ZrTi3C2S2 in P3m1, (11-20) slab, t_film = 8.1 Å | PET-OMat-S (machine-learned potential) | surface energy 2.06 J/m²
Ir12Co2Ru in I4/m | DFT (PBEsol) | density of states within about 0.4 eV of the Fermi level 1.048 states/eV per atom | spin polarisation near the Fermi level -2.18 % | largest spin moment on one atom 1.000 μB | energy of mixing from Ir4Co and Ir4Ru in the I4/m structure 4.010 meV/atom
In2S3 in R-3c, As-for-S substitution, 1 out of 18 | DFT (r2SCAN) | net spin moment of the cell 1 μB | largest spin moment on one atom 0.429 μB
InAl7P4As4 in Pm, neutral As interstitial, 32-atom cell, from the pure elements | hybrid DFT (HSE06) (remark: doubtful: it includes the strain energy of another functional's geometry) | formation energy 3.53 eV